Computed values

* hcp caesium: WC mean density of states in a window of roughly ±0.2 eV centred on E<sub>F</sub> 1.244 states/eV per atom, ⟨v<sub>F</sub>⟩ 5.324 10⁵ m/s